Simulation summary

| formula | case | method | remark | E_kin(reflected Ar) [eV] | fraction of incident energy retained by the reflected Ar [%] | angle between the outgoing direction of the reflected Ar and the surface normal [deg] | angle between the incident and final velocities of the scattered Ar [deg] |
|---|---|---|---|---|---|---|---|
| (110) face of tungsten, initially clean, with 14.2 F per nm² added | one impact of a neutral 25 eV Ar atom, incident along the normal, aimed at a point 0.1 Å from the highest atom, which is F, on a line that passes 0.08 Å from F 1.6 Å above the top and 1.37 Å from W at the top, slab at 0 K | r²SCAN molecular dynamics | not checked against measurements; one trajectory, not a mean | 1.38 | 5.5 | 40 | 140 |